DFT results

When the reaction Ga(CH3)3(g) → Ga(CH3)2* + CH3* (dissociative adsorption) at the two atoms of the upper terrace's last dimer (bare Si and bare Si) on otherwise hydrogen-covered silicon (001)-(2×1) surface with SB steps in the rebonded configuration (4.73 nm² surface cell) is calculated with HSE06-D3(BJ)//r2SCAN+rVV10 with a ωB97M-V cluster correction (remark: not checked against measurements; a bare dimer is flat rather than buckled in some state), the binding energy before reaction (negative if bound) is -0.68 eV and the energy change on going from the separated reactants to the product is -2.87 eV.
When the etch step (*O)2SiCl2 + HF(g) → (*O)SiCl2F + *OH (HF breaking the Si-O back bond) on α-quartz SiO2(0001) with a geminal silanol density of 9.7 nm⁻² (1.44 nm² surface cell) is calculated with HSE06-D3(BJ)//r2SCAN+rVV10 (remark: not checked against measurements), the binding energy of the reactant to the surface (negative if bound) is -0.44 eV, the E_rxn (product minus isolated reactants) is 0.15 eV and the product energy relative to the separated reactants at the best site found is -0.36 eV.